compound, functional, interatomic distance from zinc to the nitrogen atom of the leaving ligand in the reactant [Å], sum of Wiberg-Mayer bond orders to the leaving ligand, reciprocal of the compliance constant of the bond that breaks [N/m], atoms-in-molecules (AIM) charge on the leaving ligand in the reactant [e], non-ZPE-corrected dissociation energy to fragments in their unrelaxed geometries [kJ mol⁻¹]
the gas-phase reaction Zn(NH2)2 → Zn(NH2) + NH2, PBE0-D3(BJ), 1.799, 0.57, 307, -0.53, 363
gas-phase reaction ZnEt2(NMe3) → ZnEt2 + NMe3, PBE0-D3(BJ), 2.379, 0.08, 24, 0.06, 57
gas-phase reaction ZnEt2(NHMe2) → ZnEt2 + HNMe2, PBE0-D3(BJ), 2.324, 0.09, 31, 0.07, 61